Computed values

Compound & Space group & Method & Shear modulus [GPa] & Young's modulus [GPa] \\
\hline
intermetallic Na2AgBi & #63 & r²SCAN+rVV10 & 15 & 38 \\